orthorhombic Co3CuTi4 (#47), under +3% shear between [100] and [010] | PET-OMat-S (machine-learned potential) | strain energy 2.347 meV per atom | stress in shear 1.857 GPa
cubic Cs2NaAlF6 (Fm-3m), -2% biaxial strain in the (001) plane | DFT (PBEsol) | strain energy 1.936 meV per atom | mean in-plane stress σ_∥ (positive = tensile) -1.011 GPa
LuCuSi (P63mc), +3% biaxial strain in the (0001) plane | PET-OMat-S (machine-learned potential) | strain energy 14.72 meV per atom | mean in-plane stress σ_∥ (positive = tensile) 5.018 GPa
Al2PBi (I-42d), -1.5% uniaxial strain along [001] | PET-OMat-S (machine-learned potential) | strain energy 0.981 meV per atom | σ_uniaxial (tensile > 0) -0.801 GPa
Mg3Zr2 (R-3m), +2% biaxial strain in the (0001) plane | PET-MAD-S 1.6 (machine-learned potential) | strain energy 6.010 meV per atom | mean in-plane stress σ_∥ (positive = tensile) 2.053 GPa
SnSi3 (Pmmn), -3% uniaxial strain along [010] | GFN1-xTB (tight binding) | strain energy 6.843 meV per atom | σ_uniaxial (tensile > 0) -3.039 GPa
γ-NOTa, -2.4% biaxial strain in (001), no Poisson relaxation | DFT (PBEsol) | strain energy 28.50 meV per atom | mean in-plane stress σ_∥ (positive = tensile) -14.69 GPa
orthorhombic GaV (#63), biaxial ε_∥ = +0.75%, (001) plane | CHGNet 0.3.0 (machine-learned potential) | strain energy 0.458 meV per atom | mean in-plane stress σ_∥ (positive = tensile) 0.806 GPa
YRh2Sn (I4/mmm), +3% shear strain between [110] and [001] | PET-OMAD-S (machine-learned potential) | strain energy 3.420 meV per atom | stress in shear 2.059 GPa
cubic CrMo2W (#216), biaxial ε_∥ = -1.5%, (001) plane | LAK | strain energy 12.38 meV per atom | mean in-plane stress σ_∥ (positive = tensile) -8.711 GPa
trigonal Al2InN3 (#156), uniaxially strained by -1.5% along [0001] | DFT (PBEsol) | strain energy 3.016 meV per atom | σ_uniaxial (tensile > 0) -5.130 GPa
orthorhombic Ag2HgS2Se2Sn (#42), +2.4% biaxial strain in (001), no Poisson relaxation | PET-OMAD-S (machine-learned potential) | strain energy 9.735 meV per atom | mean in-plane stress σ_∥ (positive = tensile) 2.400 GPa
rhombohedral Al2As5BGa2 (#160), biaxial ε_∥ = +0.5%, (10-10) plane | GFN1-xTB (tight binding) | strain energy 0.410 meV per atom | mean in-plane stress σ_∥ (positive = tensile) 0.625 GPa
orthorhombic AuKO2 (#63), biaxial ε_∥ = +1.5%, (001) plane | DFT (PBEsol) | strain energy 1.649 meV per atom | mean in-plane stress σ_∥ (positive = tensile) 0.889 GPa
cubic AsNiSc (#216), biaxial ε_∥ = -1%, (001) plane | PET-OMat-S (machine-learned potential) | strain energy 2.417 meV per atom | mean in-plane stress σ_∥ (positive = tensile) -2.393 GPa
trigonal CdF6SrZn (#149), biaxial ε_∥ = +1%, (0001) plane | AM05 | strain energy 0.720 meV per atom | mean in-plane stress σ_∥ (positive = tensile) 0.735 GPa